Calculated properties

(101) surface of α-cristobalite SiO$_{2}$ with a single-silanol density of 4.9 nm⁻², O atom (in C8H21HfN2O2; bonded to H and C; accepting 2 H bonds from O, donating an H bond to O) of the adsorbed product of the step O-Hf(NEtMe)3* + glycol → O-Hf(NEtMe)2(OCH2CH2OH)* + HNEtMe (earlier: Hf(NEtMe)4 binds at O-H and loses NEtMe as HNEtMe), adsorbate coverage of 0.61 per nm²; HSE06 ΔSCF on r2SCAN+rVV10 geometries (remark: not checked against measurements; the product may have lower forms); core-level O 1s binding-energy shift (relative to O bonded to H and C in gaseous glycol, the mean over its unlike such atoms) 0.20 eV
SiO2 on Si(001) (model 3), O atom (bonded to 1 Si at 1.53 Å; 0.0 Å from the defect's centre; 5.5 Å into the amorphous SiO2 from the interface) at an O dangling bond (backed by one Si) (charge -1; 5.5 Å into the amorphous SiO2 from the interface) in a stack; PBEsol ΔSCF on HSE06 geometries (remark: atoms' shifts narrowly missed their lab check; one small model of the interface); O 1s core-level shift relative to the same atom in the defect-free structure -4.94 eV; initial-state component of the O 1s CLS vs. the same atom in the defect-free cell -4.04 eV; final-state term of ΔE$_{B}$(O 1s) relative to the same atom in the defect-free model -0.90 eV
amorphous InGaZnO4, O atom (neighbours Ga at 1.84 Å (which has 4 O), Zn at 1.91 Å (4 O), Zn at 1.91 Å (4 O); 3.47 Å from the defect) at an O vacancy holding one H (charge -1; as H on metal; the missing O was bonded to 2 Ga and 1 Zn; nearest metals In at 2.0 Å, In at 2.1 Å, In at 2.4 Å, Ga at 2.8 Å and Ga at 3.5 Å); LAK ΔSCF on r2SCAN geometries (remark: not checked against measurements; a learned potential made the glass; it may ionize in a larger cell; metals trap two of the electrons, and in HSE06 such forms are almost never as stable as charge +1; without the cell's charged background, about 0.2 eV higher per unit of positive charge); oxygen 1s core-level binding energy minus its mean value in the film without defects -0.48 eV
amorphous InGaZnO_x (In/Ga/Zn molar ratio 4/1/1), O atom (of a hydroxyl; neighbours In at 2.12 Å (which has 6 O), In at 2.27 Å (4 O), In at 2.48 Å (6 O); H at 0.987 Å; 0.99 Å from the defect) at interstitial H (charge -1; as a hydroxyl; nearest metals In at 2.3 Å, Zn at 2.4 Å, In at 2.5 Å, Zn at 2.5 Å and In at 2.7 Å); LAK ΔSCF on r2SCAN geometries (remark: a learned potential made the glass; it may ionize in a larger cell; metals trap two of the electrons, and in HSE06 such forms are almost never as stable as charge +1; without the cell's charged background, about 0.2 eV higher per unit of positive charge); oxygen 1s core-level binding energy minus its mean value in the film without defects 0.80 eV
bixbyite In2O3 [Ia-3], Zr on In's site next to interstitial O, charge +1, on the In site with 6 O at 2.13 to 2.23 Å, atom: O with 1 O at 1.48 Å, 1 Zr at 2.09 Å and 1 In at 2.13 Å, part of the defect; HSE06 ΔSCF on r2SCAN geometries (remark: such values missed their lab check); O 1s core-level shift relative to the perfect crystal 2.79 eV
amorphous InGaZnO_x (In/Ga/Zn molar ratio 1/1/4), O atom (neighbours Zn at 1.95 Å (which has 4 O), Zn at 1.97 Å (3 O), Zn at 2.00 Å (4 O), In at 2.30 Å (5 O); 1.88 Å from the defect) at an O vacancy (charge +2; the missing O was bonded to 1 In and 3 Zn; nearest metals In at 2.0 Å, Zn at 2.4 Å, Zn at 2.4 Å, Zn at 2.5 Å and Zn at 3.1 Å); HSE06 ΔSCF on r2SCAN geometries (remark: not checked against measurements; a learned potential made the glass; without the cell's charged background, about 0.2 eV higher per unit of positive charge); oxygen 1s core-level binding energy minus its mean value in the film without defects 0.62 eV
amorphous oxide of Ga and Zn in the atomic ratio 1:2, O atom (neighbours Ga at 1.86 Å (which has 4 O), Zn at 1.91 Å (4 O), Zn at 1.93 Å (4 O); 2.41 Å from the defect) at interstitial H (charge -1; as H on metal; nearest metals Zn at 1.6 Å, Zn at 1.6 Å, Zn at 2.6 Å, Zn at 2.8 Å and Zn at 3.5 Å); LAK ΔSCF on r2SCAN geometries (remark: not checked against measurements; a learned potential made the glass; usually not the lowest form at this charge; includes a lasting rearrangement of the glass; without the cell's charged background, about 0.2 eV higher per unit of positive charge); oxygen 1s core-level binding energy minus its mean value in the film without defects -0.15 eV
SiO$_{2}$ on strained Si$_{0.75}$Ge$_{0.25}$(110) lattice-matched in plane to Si, O atom (bonded to 3 Si at 1.77 to 1.81 Å; 1.8 Å from the defect's centre; 3.7 Å into the amorphous SiO2 from the interface) at a Si dangling bond (backed by three O) (charge +1; 4.0 Å into the amorphous SiO2 from the interface) in a stack; r2SCAN ΔSCF on HSE06 geometries (remark: atoms' shifts narrowly missed their lab check; one small model of the interface; atoms move off their sites); ΔE$_{B}$(O 1s) referenced to the average line position inside the a-SiO$_{2}$ layer without the defect 2.62 eV
amorphous Al2O3 on amorphous InGaZn4O7, O atom (bonded to 3 Al at 1.79 to 1.87 Å; 2.1 Å from the defect's centre; 2.0 Å into the amorphous Al2O3 from the interface) at an O vacancy with added 2 H (charge +2; 1.2 Å into the amorphous Al2O3 from the interface) in a stack; r2SCAN ΔSCF on HSE06 geometries (remark: atoms' shifts narrowly missed their lab check; one small model of the interface; includes a wider rearrangement of the stack); O 1s core-level shift relative to the same atom in the defect-free structure 1.47 eV
La-doped HfO$_{2}$/SiO$_{2}$/Si(001), O atom (bonded to 2 Si at 1.63 to 1.67 Å with an angle of 135°; 3.5 Å from the defect's centre; 0.9 Å into the amorphous SiO2 from the Si/SiO2 interface at the channel's lower face) at a Si dangling bond (backed by three Si) (charge 0; spin moment 1 μB; 0.7 Å into the Si from the Si/SiO2 interface at the channel's lower face) in a stack; PBEsol ΔSCF on HSE06 geometries (remark: atoms' shifts narrowly missed their lab check; one small model of the interface; the mean of any spin-split line); E$_{B}$(O 1s) − mean E$_{B}$(O 1s, interior of defect-free a-SiO$_{2}$ on the upper channel face) -0.87 eV
amorphous oxide of In and Ga in the atomic ratio 1:2, O atom (of those within 4 Å) whose 1s level changes most at an O vacancy holding one H (charge +1); LAK ΔSCF on r2SCAN geometries (remark: not checked against measurements; a learned potential made the glass; without the cell's charged background, about 0.2 eV higher per unit of positive charge; some sites include a lasting rearrangement of the glass); O 1s ⟨ΔE$_{b}$⟩ over 6 sites (zero at the mean O binding energy of the film without defects) 0.34 eV; O 1s binding energy minus its mean over O atoms in the defect-free film, lowest of 6 sites -0.10 eV; O 1s BE shift vs. the defect-free film's O mean (highest of 6 sites) 0.83 eV
amorphous InGaZnO_x (In/Ga/Zn molar ratio 5/1/3), O atom (of a hydroxyl; neighbours Zn at 2.00 Å (which has 3 O), Zn at 2.11 Å (4 O), Zn at 2.16 Å (5 O); H at 0.991 Å; 0.99 Å from the defect) at interstitial H (charge -1; as a hydroxyl; nearest metals Zn at 2.3 Å, Zn at 2.6 Å, Zn at 2.6 Å, In at 2.7 Å and Ga at 3.0 Å); LAK ΔSCF on r2SCAN geometries (remark: a learned potential made the glass; it may ionize in a larger cell; metals trap two of the electrons, and in HSE06 such forms are almost never as stable as charge +1; without the cell's charged background, about 0.2 eV higher per unit of positive charge); oxygen 1s core-level binding energy minus its mean value in the film without defects 1.01 eV
rutile SnO$_{2}$, Al at the Sn position, charge -1, atom: O with 1 Al at 1.95 Å and 2 Sn at 2.04 to 2.06 Å, 2.0 Å from the defect; PBEsol ΔSCF on r2SCAN geometries (remark: such values missed their lab check); O 1s core-level shift relative to the perfect crystal -0.68 eV
amorphous oxide of In and Zn in the atomic ratio 1:2, O atom (of a hydroxyl; neighbours In at 2.11 Å (which has 4 O), In at 2.18 Å (6 O); H at 0.992 Å; 0.99 Å from the defect) at an O vacancy holding two H (charge +2; as one H on metal and a hydroxyl; the missing O was bonded to 2 In and 2 Zn; nearest metals Zn at 1.9 Å, In at 2.0 Å, In at 2.3 Å, Zn at 3.0 Å and Zn at 3.5 Å); LAK ΔSCF on r2SCAN geometries (remark: a learned potential made the glass; without the cell's charged background, about 0.2 eV higher per unit of positive charge); oxygen 1s core-level binding energy minus its mean value in the film without defects 1.26 eV
amorphous oxide of In and Zn in the atomic ratio 1:3, O atom (neighbours Zn at 1.93 Å (which has 4 O), Zn at 2.03 Å (4 O), Zn at 2.11 Å (4 O), In at 2.15 Å (5 O); 2.37 Å from the defect) at an O vacancy holding one H (charge -1; as H on metal; the missing O was bonded to 1 In and 3 Zn; nearest metals Zn at 1.5 Å, Zn at 2.0 Å, Zn at 2.1 Å, In at 2.1 Å and In at 3.5 Å); r2SCAN ΔSCF (remark: not checked against measurements; a learned potential made the glass; it may ionize in a larger cell; metals trap two of the electrons, and in HSE06 such forms are almost never as stable as charge +1; without the cell's charged background, about 0.2 eV higher per unit of positive charge); oxygen 1s core-level binding energy minus its mean value in the film without defects -0.32 eV
rhombohedral LaAlO$_{3}$, defect pair of an interstitial H atom and a vacancy on the La sublattice, charge -2, atom: O with 2 Al at 1.87 Å and 3 La at 2.54 to 2.66 Å, 2.7 Å from the defect; PBEsol ΔSCF on r2SCAN geometries (remark: such values missed their lab check); O 1s core-level shift relative to the perfect crystal -0.44 eV
bilayer of a-ZrO$_{2}$ on top of a-SiO$_{2}$, O atom (bonded to 2 Si at 1.57 Å with an angle of 173°; 6.1 Å into the amorphous SiO2 from the interface) in a stack; r2SCAN ΔSCF on HSE06 geometries (remark: atoms' shifts narrowly missed their lab check; one small model of the interface; includes this model's interface dipole); O 1s chemical shift from the average binding energy in the bulk-like region of the amorphous ZrO$_{2}$ 1.85 eV
amorphous In-Zn oxide (In:Zn = 2:1), O atom (of a hydroxyl; neighbours Zn at 2.06 Å (which has 4 O), In at 2.23 Å (6 O), In at 2.31 Å (6 O); H at 0.980 Å; 0.98 Å from the defect) at interstitial H (charge +1; as a hydroxyl; nearest metals In at 2.6 Å, Zn at 2.6 Å, In at 2.7 Å, In at 3.1 Å and In at 3.2 Å); r2SCAN ΔSCF (remark: a learned potential made the glass; includes a lasting rearrangement of the glass; without the cell's charged background, about 0.2 eV higher per unit of positive charge); oxygen 1s core-level binding energy minus its mean value in the film without defects 1.42 eV
amorphous InGaZnO_x (In/Ga/Zn molar ratio 2/1/1), O atom (neighbours Ga at 1.84 Å (which has 3 O), Ga at 1.85 Å (4 O), In at 2.32 Å (5 O); 2.38 Å from the defect) at an O vacancy holding one H (charge -1; as H on metal; the missing O was bonded to 1 In, 1 Ga and 2 Zn; nearest metals In at 1.8 Å, Zn at 2.0 Å, Zn at 2.3 Å, Ga at 2.7 Å and Ga at 3.5 Å); r2SCAN ΔSCF (remark: not checked against measurements; a learned potential made the glass; it may ionize in a larger cell; metals trap two of the electrons, and in HSE06 such forms are almost never as stable as charge +1; without the cell's charged background, about 0.2 eV higher per unit of positive charge); oxygen 1s core-level binding energy minus its mean value in the film without defects -0.14 eV
clean NiAl(110) surface, O atom (in CO; bonded to C) of reacted CO2 (split into O (on Al and Ni) and CO (on Ni)), adsorbate coverage of 1.08 per nm²; PBEsol ΔSCF on r2SCAN+rVV10 geometries (remark: not checked against measurements; other products may be lower); O 1s binding energy shift relative to O bonded to C in gas-phase CO$_{2}$ (work function of the adsorbate-free surface added) -4.13 eV
amorphous oxide of In and Zn in the atomic ratio 1:5, O atom (neighbours Zn at 1.86 Å (which has 3 O), Zn at 1.89 Å (3 O), Zn at 1.94 Å (5 O); 2.99 Å from the defect) at interstitial H (charge -1; as H on metal; nearest metals Zn at 1.6 Å, Zn at 1.9 Å, Zn at 2.4 Å, Zn at 2.4 Å and Zn at 2.9 Å); r2SCAN ΔSCF (remark: not checked against measurements; a learned potential made the glass; usually not the lowest form at this charge; without the cell's charged background, about 0.2 eV higher per unit of positive charge); oxygen 1s core-level binding energy minus its mean value in the film without defects -0.38 eV
amorphous oxide of In and Ga in the atomic ratio 3:1, O atom (neighbours Ga at 1.85 Å (which has 4 O), In at 2.12 Å (4 O), In at 2.17 Å (6 O)), undefected host, quenched structure no. 2; r2SCAN ΔSCF (remark: not checked against measurements; a learned potential made the glass); oxygen 1s core-level binding energy minus its mean value in the film without defects 0.35 eV
β-Ga$_{2}$O$_{3}$ [C2/m], Cd at the Ga position, charge -1, on the Ga site with 6 O at 1.94 to 2.07 Å, atom: O with 2 Ga at 1.80 Å and 1 Cd at 2.14 Å, 2.1 Å from the defect; r2SCAN ΔSCF (remark: such values missed their lab check); O 1s binding energy shift with respect to the corresponding site in the pristine bulk -0.95 eV; O 1s core-level shift with respect to the site-averaged pristine bulk value -0.82 eV; initial-state component of the oxygen 1s XPS chemical shift, referenced to the same crystallographic site in the defect-free host -0.94 eV; final-state term of the O 1s CLS (referenced to the equivalent site in the defect-free bulk) -0.01 eV
amorphous HfO2 on amorphous SiO2 (model 2), O atom (bonded to 3 Hf at 1.95 to 2.25 Å; 4.6 Å into the amorphous HfO2 from the interface) in a stack; r2SCAN ΔSCF on HSE06 geometries (remark: atoms' shifts narrowly missed their lab check; one small model of the interface); O 1s chemical shift from the average binding energy in the bulk-like region of the amorphous HfO$_{2}$ -0.29 eV
rutile TiO$_{2}$ [P4$_{2}$/mnm], Zn at the Ti position, charge -2, atom: O with 2 Ti at 1.87 to 1.88 Å and 1 Zn at 2.07 Å, 2.1 Å from the defect; PBEsol ΔSCF on r2SCAN geometries (remark: such values missed their lab check); O 1s core-level shift relative to the perfect crystal -0.13 eV
pristine Mo(110), O atom (in CH3OS; bonded to S, and to Mo of the surface) of reacted MeSO3H (split into CH3OS (on Mo), O (on Mo) and OH (on Mo)), adsorbate coverage of 0.89 per nm²; RPBE ΔSCF on r2SCAN+rVV10 geometries (remark: not checked against measurements; other products may be lower); core-level O 1s binding-energy shift (relative to O bonded to S in gaseous MeSO3H, after adding the adsorbate-free surface's work function) -3.32 eV
amorphous SiO$_{2}$ with an orthorhombic Hf$_{0.5}$Zr$_{0.5}$O$_{2}$(100) overlayer, O atom (bonded to 2 Zr at 2.03 to 2.09 Å and 1 Hf at 2.23 Å; 2.2 Å from the defect's centre; 2.8 Å into the orthorhombic Hf0.5Zr0.5O2 from the interface) at an O vacancy (charge +2; 1.8 Å into the orthorhombic Hf0.5Zr0.5O2 from the interface) in a stack; r2SCAN ΔSCF on HSE06 geometries (remark: atoms' shifts narrowly missed their lab check; one small model of the interface; the alloy is an ordered stand-in); O 1s core-level shift relative to the same atom in the defect-free structure 0.92 eV
amorphous InGaZnO_x (In/Ga/Zn molar ratio 4/2/3), O atom (neighbours Ga at 1.83 Å (which has 4 O), Zn at 1.96 Å (4 O), In at 2.10 Å (5 O)), undefected host, quenched structure no. 6; HSE06 ΔSCF on r2SCAN geometries (remark: not checked against measurements; a learned potential made the glass); oxygen 1s core-level binding energy minus its mean value in the film without defects 0.18 eV
amorphous oxide of In and Ga in the atomic ratio 1:1, O atom (neighbours Ga at 1.84 Å (which has 4 O), Ga at 1.88 Å (4 O), In at 2.08 Å (5 O); 3.06 Å from the defect) at interstitial H (charge -1; as H on metal; nearest metals In at 1.7 Å, In at 2.0 Å, Ga at 3.2 Å, Ga at 3.5 Å and In at 3.5 Å); HSE06 ΔSCF on r2SCAN geometries (remark: not checked against measurements; a learned potential made the glass; usually not the lowest form at this charge; includes a lasting rearrangement of the glass; without the cell's charged background, about 0.2 eV higher per unit of positive charge); oxygen 1s core-level binding energy minus its mean value in the film without defects 0.59 eV
unpassivated silicon (100) in the p(2×2) tilted-dimer structure, O atom (bonded to N) of intact adsorbed N2O, adsorbate coverage of 0.85 per nm²; HSE06 ΔSCF on r2SCAN+rVV10 geometries (remark: not checked against measurements; at best metastable, as a reacted form is lower; less sure, as electrons probably drifted into a level that the hole pulls down); O 1s binding energy shift relative to O bonded to N in gas-phase N$_{2}$O -6.00 eV
bare Rh(111), O atom (bonded to C) of intact adsorbed CO, coverage 1.01 per nm²; r2SCAN ΔSCF on r2SCAN+rVV10 geometries (remark: not checked against measurements); O 1s binding energy shift relative to O bonded to C in gas-phase CO (work function of the adsorbate-free surface added) -7.20 eV; O 1s initial-state shift vs. C-bound O in CO(g), adsorbate-free surface work function added -1.61 eV; O 1s core-level shift minus its initial-state part, both relative to O bonded to C in gas-phase CO and with the adsorbate-free surface work function added -5.59 eV
baddeleyite-type HfO$_{2}$, Au at the Hf position, charge -1, atom: O with 1 Au at 1.96 Å and 2 Hf at 2.03 to 2.19 Å, 2.0 Å from the defect; PBEsol ΔSCF on r2SCAN geometries (remark: such values missed their lab check); O 1s binding energy shift with respect to the corresponding site in the pristine bulk 0.13 eV; O 1s core-level shift with respect to the site-averaged pristine bulk value -0.11 eV